With r2SCAN+D4, we obtain for a sheet of AlIn5TeSe3S2 (remark: doubtful: the cell and its end members may not have kept one structure) a mixing energy relative to isostructural In₆TeSe₃S₂ and Al₆TeSe₃S₂ sheets of -9.281 meV atom⁻¹.